{"formula": "MgNiCuZn", "sg": "F-43m", "case": "at 10 GPa", "xc": "r2SCAN", "computed band gap [eV]": 0.0}
{"formula": "ordered Cd0.25Hg0.25Zn0.5Te", "sg": "Cm", "xc": "HSE06", "computed band gap [eV]": 1.2}
{"formula": "ZrSnO4", "sg": "P2_12_12_1", "xc": "DD-RSH-CAM", "computed band gap [eV]": 5.4}
{"formula": "IrGe2", "sg": "Fm-3m", "xc": "r2SCAN", "computed band gap [eV]": 0.0}
{"formula": "SrTlGaP2", "sg": "C2/m", "xc": "r2SCAN", "remark": "doubtful: the gap is so narrow that the bands may be crossed or inverted", "computed band gap [eV]": 0.1}
{"formula": "GeGa2O4", "sg": "Ama2", "case": "biaxially strained by +1% in the (010) plane", "xc": "HSE06", "computed band gap [eV]": 4.6}
{"formula": "In6P3SbAs2", "sg": "Cm", "xc": "HSEsol", "computed band gap [eV]": 0.3}
{"formula": "SrLaI5", "sg": "C2/c", "xc": "HSE06", "computed band gap [eV]": 3.2}